Task: estimate the HSE result for a silicon–strontium defect pair (SiHf–SrHf) in monoclinic HfO2 (charge -1, spin 1/2, about C1 symmetry, nucleus: O with 1 Si at 1.73 Å, 1 Hf at 2.26 Å and 1 Sr at 2.61 Å, 2.08 Å from the atom with the most spin) (remark: this charge is never the stable one).
Answer: ¹⁷O isotropic hyperfine coupling constant -80.6 MHz, electron–nuclear dipolar coupling constant T for ¹⁷O (A∥ = A_iso + 2T) -75.8 MHz, nuclear quadrupole coupling constant of ¹⁷O 7.58 MHz, η 0.54, atomic spin population (Voronoi partitioning) 0.459 electrons and PAW-sphere s spin population of the atom 0.013 electrons

Task: estimate the harmonic transition-state theory on rev-vdW-DF2 result for the reaction Ni(CH2CHCH2)* + H* → Ni* + CH3CHCH2* on Al-terminated Ni2Al3(10-11) (remark: this method missed its lab check on barriers; the surface itself rearranges; the saddle is only one stage's, and another may be higher; a lower minimum than the products' lies just after the saddle; DFT didn't follow the whole path).
Answer: log10 of the backward rate constant in site⁻¹ s⁻¹ at 300 °C and unit coverages 2.7

Task: estimate the optB86b-vdW result for a bilayer of α-In2Se3-type In2S3 (fourfold side up) on α-In2Se3-type In2S3 (fourfold side down) in AbBcA AcBbA stacking (anion sites in capitals, lowest plane first, at a biaxial strain of -2%) (remark: not checked against measurements; a layer's own planes slip at some shifts, so it may keep its form only by symmetry).
Answer: energy referenced to the AbBcA BaCcB stacking order 89.82 meV per unit cell and d_int (distance between the layers' facing atomic planes) 3.647 angstrom

Q: What does GGA-PBEsol give for a random distribution of Zr on the Sc sublattice of ScAl3 (space group Pm-3m) (Sc-site fraction 48%, overall site fraction 12.0/100)?
A: The root-mean-square displacement of atoms from their ideal lattice positions is 0.01 angstrom and the max. principal strain vs. ideal crystal of equal volume, any cell, ±2 % points is 0.2 %.